Within r²SCAN+rVV10 shifted to the HSE06 gap, HgTeCl (#12) is found to have a calculated absorption onset relative to the band gap of 0.30 eV, an absorption threshold for vertical transitions at α = 10 μm⁻¹ of 2.30 eV and an ideal solar cell efficiency for a 0.5 μm thick absorber with direct absorption only of 23.4 %.

AlPoBr (#14) was studied in r²SCAN+rVV10 shifted to the HSE06 gap, where its absorption threshold for vertical transitions at α = 1 μm⁻¹ equals 3.14 eV, its calculated absorption onset relative to the band gap equals 0.08 eV, its absorption threshold for vertical transitions at α = 10 μm⁻¹ equals 3.52 eV, its direct absorption coefficient at 589 nm equals 0.00 per μm and its ideal solar cell efficiency for a 0.5 μm thick absorber with direct absorption only equals 3.2 %.

ZrCu2Se3 (#12) was studied in r²SCAN, where its elastic stiffness constant C44 equals 18.6 GPa, its elastic stiffness constant C55 equals 24.0 GPa, its elastic stiffness constant C66 equals 21.6 GPa, its elastic stiffness constant C15 equals 16.1 GPa, its elastic stiffness constant C25 equals 8.6 GPa and its elastic stiffness constant C35 equals 8.5 GPa.

Within r²SCAN, In2ZnIrBa (#123) is found to have a density of states at the Fermi energy including spin-orbit interaction of 0.63 per eV per atom.

Within r²SCAN+rVV10, C12H16N2O4 (#2) is found to have an electron effective mass me* at 2° from a of 10 m_0 and an effective mass of electrons at an angle of 12° to the crystallographic c axis of 18 m_0.

Within r²SCAN, GaCuIrTi (#216) is found to have a compression modulus of 196 GPa.

Within r²SCAN, Zn3HfSc2 (#123) (remark: metallic, and in good metals electrons carry most of the heat) is found to have a bulk/shear modulus ratio of 1.85, a longitudinal wave speed cL of 4.79 km/s, a S-wave velocity VS of 2.69 km/s, a vm of 2.99 km/s, a Debye characteristic temperature of 339 K and a minimum lattice thermal conductivity of 0.82 W/(m K).

PbPd2Dy2 (#127) was studied in r²SCAN, where its compression modulus equals 92 GPa.

AuBaGe2 (#63) was studied in r²SCAN, where its ⟨q_Bader⟩(Ba) equals 1.29 e, its ⟨q_Bader⟩(Au) equals -0.88 e and its ⟨q_Bader⟩(Ge) equals -0.20 e.

Within r²SCAN, Zn4As2P (#227) is found to have a mean atomic volume of 19.9 Å^3/atom.

Within r²SCAN, Al2Co3B2 (#65) (remark: metallic, and in good metals electrons carry most of the heat) is found to have a bulk/shear modulus ratio of 1.66, a longitudinal wave speed cL of 7.74 km/s, a S-wave velocity VS of 4.48 km/s, a vm of 4.97 km/s, a Debye characteristic temperature of 694 K and a minimum lattice thermal conductivity of 2.0 W/(m K).

In5Bi2Te (Cm) was studied in r²SCAN+rVV10, where its width of the hyperbolic frequency range equals 0.00 eV and its ⟨ε2^inter⟩ (800–2500 nm) equals 52.

Within r²SCAN+U+rVV10, Rb3CrBr6 (R-3c) is found to have an electron eff. mass (ab plane) of 6.6 m_0 and a c-axis electron effective mass of 7.9 m_0.

GaCoFe4 (#123) was studied in r²SCAN, where its total magnetic moment per atom equals 2.04 μB per atom.

Within r²SCAN, Cu4Rh2La (#139) is found to have an elastic stiffness constant C11 of 189 GPa, an elastic stiffness constant C12 of 130 GPa, an elastic stiffness constant C13 of 99.8 GPa, an elastic stiffness constant C33 of 253 GPa, an elastic stiffness constant C44 of 43.7 GPa and an elastic stiffness constant C66 of 68.9 GPa.

Within r²SCAN, In6AgSr2 (#164) is found to have a perceptual lightness L* of 84, a CIELAB a* (+ red, − green) of 0.00, a b* value of 3 and a CIELAB chroma of 3.